Relaxed structures from a DFT study of Si2H6 adsorbed on Si-terminated tetragonal WSi2(112) precovered with 8.0 Cl per nm²

They can include metastable forms and reference structures, such as a clean host or a free molecule. Learned potentials proposed many of the starting structures, and made any amorphous part.

A slab (Cl10H6Si62W24), relaxed in rev-vdW-DF2 with the first 48 atoms held:
102
Lattice="12.8777 0 0 -3.2607 9.6582 0 0 0 30" pbc="T T F"
Si 3.079 3.092 6
Si 9.518 3.092 6
Si -0.154 6.311 6
Si 6.285 6.311 6
Si 3.051 9.531 6
Si 9.49 9.531 6
Si 5.51 2.3 6.67
Si 11.949 2.3 6.67
Si 2.276 5.519 6.67
Si 8.715 5.519 6.67
Si -0.957 8.739 6.67
Si 5.482 8.739 6.67
W 1.479 1.485 7.321
W 7.918 1.485 7.321
W 4.685 4.705 7.321
W 11.124 4.705 7.321
W 1.451 7.924 7.321
W 7.89 7.924 7.321
Si 3.887 0.671 7.973
Si 10.326 0.671 7.973
Si 0.654 3.89 7.973
Si 7.093 3.89 7.973
Si 3.86 7.109 7.973
Si 10.299 7.109 7.973
Si 3.085 3.098 8.643
Si 9.524 3.098 8.643
Si -0.148 6.317 8.643
Si 6.29 6.317 8.643
Si 3.057 9.537 8.643
Si 9.496 9.537 8.643
W 5.493 2.283 9.294
W 11.932 2.283 9.294
W 2.26 5.503 9.294
W 8.699 5.503 9.294
W -0.973 8.722 9.294
W 5.465 8.722 9.294
Si 1.462 1.468 9.946
Si 7.901 1.468 9.946
Si 4.668 4.688 9.946
Si 11.107 4.688 9.946
Si 1.435 7.907 9.946
Si 7.874 7.907 9.946
Si 3.893 0.676 10.616
Si 10.332 0.676 10.616
Si 0.66 3.896 10.616
Si 7.099 3.896 10.616
Si 3.866 7.115 10.616
Si 10.304 7.115 10.616
W 3.067 3.082 11.219
W -0.152 6.309 11.245
W 9.5 9.532 11.249
W 9.514 3.103 11.271
W 6.271 6.314 11.255
W 3.045 9.515 11.26
Si 11.902 2.319 11.893
Si 2.329 5.46 11.884
Si 8.725 5.484 11.915
Si -0.946 8.709 11.912
Si 5.474 8.738 11.889
Si 5.471 2.334 12.025
Si 11.141 4.728 12.585
Si 7.874 1.488 12.685
Si 7.857 7.914 12.738
Si 1.405 8.016 12.676
Si 1.441 1.465 12.763
Si 4.648 4.657 12.841
W 10.361 0.707 13.142
W 0.645 3.899 13.148
W 3.882 0.72 13.214
W 7.172 3.949 13.208
W 10.334 7.136 13.161
W 3.907 7.154 13.21
Si 6.234 6.339 13.804
Si 9.435 9.454 13.84
Si 2.984 3.166 13.857
Si 3.05 9.587 13.853
Si 1.575 6.106 14.087
Si 9.24 2.761 14.242
Si -0.65 2.13 14.488
Si -0.758 5.873 14.509
Si 8.555 5.885 14.516
Si -1.023 8.916 14.521
Si 5.449 8.988 14.518
Si 4.578 1.565 15.47
Cl 6.153 3.225 15.46
Cl 3.117 6.449 15.616
Cl 9.298 2.794 16.339
Cl -0.355 1.927 16.537
Cl -0.921 5.422 16.534
Cl 8.345 6.121 16.573
Cl 5.536 8.726 16.577
Cl -1.21 8.843 16.59
Cl 3.277 2.579 16.796
Cl 5.546 0.303 16.85
H 1.418 6.885 18.006
H 3.304 0.391 19.443
Si 1.651 7.281 19.427
H 2.996 7.924 19.521
H -1.375 8.133 19.898
Si -0.034 8.74 20.156
H 1.657 6.042 20.262
H 0.103 8.983 21.623

A slab (Cl10H6Si62W24), relaxed in rev-vdW-DF2 with the first 48 atoms held:
102
Lattice="12.8777 0 0 -3.2607 9.6582 0 0 0 30" pbc="T T F"
Si 3.079 3.092 6
Si 9.518 3.092 6
Si -0.154 6.311 6
Si 6.285 6.311 6
Si 3.051 9.531 6
Si 9.49 9.531 6
Si 5.51 2.3 6.67
Si 11.949 2.3 6.67
Si 2.276 5.519 6.67
Si 8.715 5.519 6.67
Si -0.957 8.739 6.67
Si 5.482 8.739 6.67
W 1.479 1.485 7.321
W 7.918 1.485 7.321
W 4.685 4.705 7.321
W 11.124 4.705 7.321
W 1.451 7.924 7.321
W 7.89 7.924 7.321
Si 3.887 0.671 7.973
Si 10.326 0.671 7.973
Si 0.654 3.89 7.973
Si 7.093 3.89 7.973
Si 3.86 7.109 7.973
Si 10.299 7.109 7.973
Si 3.085 3.098 8.643
Si 9.524 3.098 8.643
Si -0.148 6.317 8.643
Si 6.29 6.317 8.643
Si 3.057 9.537 8.643
Si 9.496 9.537 8.643
W 5.493 2.283 9.294
W 11.932 2.283 9.294
W 2.26 5.503 9.294
W 8.699 5.503 9.294
W -0.973 8.722 9.294
W 5.465 8.722 9.294
Si 1.462 1.468 9.946
Si 7.901 1.468 9.946
Si 4.668 4.688 9.946
Si 11.107 4.688 9.946
Si 1.435 7.907 9.946
Si 7.874 7.907 9.946
Si 3.893 0.676 10.616
Si 10.332 0.676 10.616
Si 0.66 3.896 10.616
Si 7.099 3.896 10.616
Si 3.866 7.115 10.616
Si 10.304 7.115 10.616
W 9.496 9.527 11.243
W 3.06 3.086 11.254
W 9.515 3.094 11.265
W -0.153 6.299 11.272
W 6.285 6.317 11.3
W 3.052 9.529 11.269
Si 11.92 2.335 11.874
Si 2.29 5.503 11.867
Si 8.724 5.511 11.9
Si -0.99 8.748 11.913
Si 5.484 2.294 12.029
Si 5.473 8.718 11.979
Si 7.894 1.526 12.558
Si 7.91 7.968 12.646
Si 1.574 1.429 12.675
Si 4.674 4.66 12.833
Si 11.119 4.681 12.756
Si 1.429 7.873 12.75
W 10.361 0.708 13.137
W 3.813 7.105 13.145
W 3.939 0.653 13.225
W 0.686 3.936 13.215
W 7.159 3.892 13.195
W 10.32 7.142 13.165
Si 3.104 3.106 13.847
Si 6.557 6.183 13.821
Si -0.191 6.282 13.844
Si 9.541 3.027 13.854
Si 3.071 9.447 13.874
Si -0.322 1.594 14.087
Si 9.087 5.345 14.54
Si 2.265 5.622 14.475
Si -0.738 8.617 14.533
Si 9.076 8.94 14.527
Si 8.539 0.354 14.726
Cl 5.251 7.008 15.327
Si 4.622 1.407 15.485
Cl 6.288 3.029 15.464
Cl -0.054 3.154 15.608
Cl 8.558 8.736 16.538
Cl 8.978 5.186 16.622
Cl 2.208 5.698 16.556
Cl -0.909 8.447 16.603
Cl 8.67 0.731 16.75
Cl 3.321 2.412 16.808
Cl 5.485 0.083 16.872
H -0.786 5.469 17.572
H 11.01 2.101 18.272
H 0.525 2.156 18.649
Si -0.841 5.026 18.995
Si -0.789 2.684 19.126
H 10.776 5.549 19.604
H 0.325 5.615 19.721
H 11.878 2.235 20.535

A slab (Cl10H6Si62W24), relaxed in rev-vdW-DF2 with the first 48 atoms held:
102
Lattice="12.8777 0 0 -3.2607 9.6582 0 0 0 30" pbc="T T F"
Si 3.079 3.092 6
Si 9.518 3.092 6
Si -0.154 6.311 6
Si 6.285 6.311 6
Si 3.051 9.531 6
Si 9.49 9.531 6
Si 5.51 2.3 6.67
Si 11.949 2.3 6.67
Si 2.276 5.519 6.67
Si 8.715 5.519 6.67
Si -0.957 8.739 6.67
Si 5.482 8.739 6.67
W 1.479 1.485 7.321
W 7.918 1.485 7.321
W 4.685 4.705 7.321
W 11.124 4.705 7.321
W 1.451 7.924 7.321
W 7.89 7.924 7.321
Si 3.887 0.671 7.973
Si 10.326 0.671 7.973
Si 0.654 3.89 7.973
Si 7.093 3.89 7.973
Si 3.86 7.109 7.973
Si 10.299 7.109 7.973
Si 3.085 3.098 8.643
Si 9.524 3.098 8.643
Si -0.148 6.317 8.643
Si 6.29 6.317 8.643
Si 3.057 9.537 8.643
Si 9.496 9.537 8.643
W 5.493 2.283 9.294
W 11.932 2.283 9.294
W 2.26 5.503 9.294
W 8.699 5.503 9.294
W -0.973 8.722 9.294
W 5.465 8.722 9.294
Si 1.462 1.468 9.946
Si 7.901 1.468 9.946
Si 4.668 4.688 9.946
Si 11.107 4.688 9.946
Si 1.435 7.907 9.946
Si 7.874 7.907 9.946
Si 3.893 0.676 10.616
Si 10.332 0.676 10.616
Si 0.66 3.896 10.616
Si 7.099 3.896 10.616
Si 3.866 7.115 10.616
Si 10.304 7.115 10.616
W 3.069 3.085 11.243
W -0.155 6.311 11.233
W 9.515 3.097 11.262
W 6.283 6.308 11.259
W 3.044 9.531 11.252
W 9.498 9.527 11.257
Si 11.911 2.312 11.902
Si 2.235 5.54 11.894
Si 8.709 5.474 11.918
Si -0.932 8.691 11.919
Si 5.484 8.754 11.879
Si 5.487 2.296 12.027
Si 11.123 4.708 12.526
Si 7.875 1.471 12.683
Si 1.47 7.926 12.679
Si 7.86 7.899 12.74
Si 1.434 1.46 12.762
Si 4.671 4.662 12.756
W 3.887 7.132 13.132
W 3.888 0.679 13.224
W 10.367 0.699 13.151
W 0.658 3.941 13.162
W 7.158 3.944 13.228
W 10.342 7.122 13.165
Si 3.047 3.076 13.834
Si 6.201 6.318 13.845
Si 3.055 9.477 13.852
Si 9.439 9.454 13.851
Si 9.215 2.711 14.275
Si -0.74 5.714 14.442
Si -0.6 2.137 14.517
Si 2.465 5.448 14.467
Si 8.575 5.857 14.525
Si 5.554 8.82 14.522
Si -1.015 8.854 14.519
Si 4.614 1.438 15.49
Cl 6.131 3.16 15.461
Cl 9.247 2.706 16.37
Cl -1.016 5.392 16.477
Cl 2.432 5.712 16.52
Cl -0.348 1.904 16.567
Cl 8.367 6.098 16.579
Cl 5.58 8.64 16.588
Cl -1.194 8.78 16.587
Cl 5.626 0.146 16.805
Cl 3.324 2.385 16.851
H 5.396 5.386 17.442
H 6.79 2.321 18.791
Si 5.449 5.219 18.923
H 8.412 4.071 19.242
H 4.089 4.827 19.403
Si 7.027 3.595 19.535
H 5.804 6.538 19.531
H 6.92 3.318 20.999

A slab (Cl10H6Si62W24), relaxed in rev-vdW-DF2 with the first 48 atoms held:
102
Lattice="12.8777 0 0 -3.2607 9.6582 0 0 0 30" pbc="T T F"
Si 3.079 3.092 6
Si 9.518 3.092 6
Si -0.154 6.311 6
Si 6.285 6.311 6
Si 3.051 9.531 6
Si 9.49 9.531 6
Si 5.51 2.3 6.67
Si 11.949 2.3 6.67
Si 2.276 5.519 6.67
Si 8.715 5.519 6.67
Si -0.957 8.739 6.67
Si 5.482 8.739 6.67
W 1.479 1.485 7.321
W 7.918 1.485 7.321
W 4.685 4.705 7.321
W 11.124 4.705 7.321
W 1.451 7.924 7.321
W 7.89 7.924 7.321
Si 3.887 0.671 7.973
Si 10.326 0.671 7.973
Si 0.654 3.89 7.973
Si 7.093 3.89 7.973
Si 3.86 7.109 7.973
Si 10.299 7.109 7.973
Si 3.085 3.098 8.643
Si 9.524 3.098 8.643
Si -0.148 6.317 8.643
Si 6.29 6.317 8.643
Si 3.057 9.537 8.643
Si 9.496 9.537 8.643
W 5.493 2.283 9.294
W 11.932 2.283 9.294
W 2.26 5.503 9.294
W 8.699 5.503 9.294
W -0.973 8.722 9.294
W 5.465 8.722 9.294
Si 1.462 1.468 9.946
Si 7.901 1.468 9.946
Si 4.668 4.688 9.946
Si 11.107 4.688 9.946
Si 1.435 7.907 9.946
Si 7.874 7.907 9.946
Si 3.893 0.676 10.616
Si 10.332 0.676 10.616
Si 0.66 3.896 10.616
Si 7.099 3.896 10.616
Si 3.866 7.115 10.616
Si 10.304 7.115 10.616
W 3.069 3.085 11.243
W -0.155 6.311 11.233
W 9.515 3.097 11.262
W 6.283 6.308 11.26
W 3.044 9.531 11.252
W 9.498 9.527 11.256
Si 11.912 2.312 11.902
Si 2.235 5.54 11.894
Si 8.709 5.474 11.918
Si -0.932 8.691 11.919
Si 5.484 8.754 11.878
Si 5.487 2.296 12.027
Si 11.123 4.708 12.526
Si 7.875 1.471 12.684
Si 1.469 7.926 12.68
Si 7.86 7.899 12.74
Si 1.434 1.46 12.763
Si 4.671 4.663 12.756
W 3.887 7.132 13.132
W 3.888 0.68 13.224
W 10.367 0.699 13.151
W 0.657 3.941 13.162
W 7.158 3.944 13.228
W 10.343 7.123 13.165
Si 3.047 3.076 13.834
Si 6.201 6.318 13.845
Si 3.054 9.477 13.852
Si 9.439 9.454 13.851
Si 9.217 2.713 14.273
Si -0.74 5.715 14.441
Si -0.6 2.137 14.517
Si 2.464 5.449 14.467
Si 8.575 5.857 14.525
Si 5.552 8.822 14.521
Si -1.015 8.854 14.519
Si 4.614 1.439 15.49
Cl 6.133 3.159 15.46
Cl 9.251 2.711 16.367
Cl -1.015 5.393 16.477
Cl 2.43 5.716 16.52
Cl -0.348 1.904 16.567
Cl 8.371 6.103 16.579
Cl 5.578 8.646 16.588
Cl -1.195 8.782 16.586
Cl 5.623 0.146 16.806
Cl 3.324 2.388 16.851
H 5.403 5.4 17.424
H 6.766 2.334 18.787
Si 5.466 5.251 18.907
H 8.414 4.061 19.23
H 4.104 4.887 19.403
Si 7.022 3.607 19.525
H 5.849 6.571 19.495
H 6.911 3.338 20.99
